Calculated properties

B2 BeCu / r2SCAN / unit-cell parameter a: 2.674 angstrom [measured: a = 2.695 Å (CsCl type)]
MoRu$_6$, film with its surfaces parallel to the (001) planes, about 12 Å thick ({210} on the underlying cubic axes) / PBEsol / unit-cell parameter a: 3.787 angstrom / b: 8.499 angstrom / mean NN distance: 2.574 angstrom / vertical height h between the lowest and highest atoms: 10.69 angstrom
Fe2Pt2PdNi3 (P4mm), Li substituting for Ni (next to 4 Fe, 6 Ni and 2 Pd), 1 in 12 / r2SCAN / unit-cell parameter a: 3.785 angstrom / c-axis lattice parameter: 7.187 angstrom / mean distance between the dopant and its 12 nearest neighbours: 2.599 angstrom / volumetric strain based on volume per atom: 0.249 %
potassium niobate (P4mm) / PBEsol / unit-cell parameter a: 3.970 angstrom / c-axis lattice parameter: 4.067 angstrom [measured: a = 3.997, c = 4.064 Å (tetragonal, phase above 224 C)]
BaGaSbF (P4/nmm) / r2SCAN / unit-cell parameter a: 4.861 angstrom / c-axis lattice parameter: 8.426 angstrom / crystallographic density D$_x$: 5.803 g/cm3 / mean NN distance: 2.748 angstrom / shortest interatomic contact: 2.712 angstrom
ordered Si$_{0.5}$Ge$_{0.5}$ (Pmm2), silicon-site cobalt (site 3 of 5), 1 in 16 / r2SCAN / unit-cell parameter a: 3.931 angstrom / b: 15.59 angstrom / c-axis lattice parameter: 5.517 angstrom / mean distance between the dopant and its 4 nearest neighbours: 2.251 angstrom / volumetric strain based on volume per atom: -1.088 %
Ga8P5As3 (P3m1), Ge substituting for Ga (site 2 of 8), 1 in 24 / r2SCAN / unit-cell parameter a: 3.909 angstrom / c-axis lattice parameter: 25.66 angstrom / mean distance between the dopant and its 4 nearest neighbours: 2.423 angstrom / volumetric strain based on volume per atom: 0.300 %
Cr$_4$AuGeC$_2$ (P$\bar{6}$m2), chromium-site cobalt (site 2 of 2), 1 in 16 / r2SCAN (remark: doubtful: the cells may be in different spin or electronic states, so their differences needn't come from the stated change) / unit-cell parameter a: 2.976 angstrom / c-axis lattice parameter: 12.68 angstrom / mean distance between the dopant and its 3 nearest neighbours: 1.982 angstrom / volumetric strain based on volume per atom: 7.329 %
Ni2GeO4 (I41/amd), Si substituting for Ge, 1 in 4 / r2SCAN / unit-cell parameter a: 5.785 angstrom / c-axis lattice parameter: 8.184 angstrom / mean distance between the dopant and its 4 nearest neighbours: 1.663 angstrom / volumetric strain based on volume per atom: -1.617 %
Pt2NiCuAl6 (P3m1) / r2SCAN / unit-cell parameter a: 4.156 angstrom / c-axis lattice parameter: 10.08 angstrom / crystallographic density D$_x$: 7.423 g/cm3 / mean NN distance: 2.466 angstrom / shortest interatomic contact: 2.373 angstrom
Ca$_5$In$_2$ (C2/c), indium-site zinc, 1 in 8 / r2SCAN (remark: doubtful: a label or description may not fit the structure that was computed) / unit-cell parameter a: 10.72 angstrom
TiNb2C2 (C2/c) / r2SCAN / unit-cell parameter a: 5.372 angstrom / b: 9.430 angstrom / c-axis lattice parameter: 5.378 angstrom
Bi$_2$GeO$_5$ (Cm), oxygen-site chlorine (site 3 of 4), 1 in 20 / PBEsol / unit-cell parameter a: 7.886 angstrom / b: 8.038 angstrom / c-axis lattice parameter: 5.849 angstrom / mean shortest interatomic distance from the doping site: 2.184 angstrom / volumetric strain based on volume per atom: 5.920 %
TiSn$_3$SAsSe$_6$ (Cm), close pair / rVV10 / unit-cell parameter a: 13.68 angstrom / b: 7.940 angstrom / c-axis lattice parameter: 13.54 angstrom / shortest As···As pair distance d$_{min}$: 2.476 angstrom
BaUSi$_2$O$_8$ (Cmcm), silicon-site gallium, 1 in 4 / PBEsol / unit-cell parameter a: 5.636 angstrom / b: 16.96 angstrom / c-axis lattice parameter: 7.736 angstrom / mean distance between the dopant and its 4 nearest neighbours: 1.819 angstrom / volumetric strain based on volume per atom: 2.941 %
WAu (Pm$\bar{3}$m) / r2SCAN / unit-cell parameter a: 3.213 angstrom / crystallographic density D$_x$: 19.06 g/cm3 / mean NN distance: 2.783 angstrom / shortest interatomic contact: 2.783 angstrom